Compound; Symmetry; System; Theory; Result
TaC; Fm-3m; He migration by the interstitial mechanism, at the highest saddle for diffusion in three dimensions, He next to 2 C and 2 Ta; DFT-r2SCAN; "energy ħω of the lower of the two He modes transverse to the diffusion path (frozen lattice) 78 meV; higher vibrational energy ħω of He perpendicular to the migration path (host atoms fixed) 131 meV"
TiSi2; Cmcm, #63; He_{i}, most stable site, He next to 5 Si; DFT-r2SCAN; "smallest ħω of the three localized He modes in a rigid host lattice 87 meV; intermediate ħω of the three localized He modes in a rigid host lattice 89 meV; energy of the highest of the three local vibrational modes of He in a frozen host lattice 97 meV"